Calculated properties

O-doped asymmetric (10 -9 -1 7)/(5 -11 6 7) grain boundary (22°) in hcp Ru, lowest-lying configuration found, 3.37 solute atoms nm⁻² | PBEsol (remark: not checked against measurements; a lower structure may exist) | mean E_seg per solute from the lowest-energy site in bulk Ru, negative if bound -2.55 eV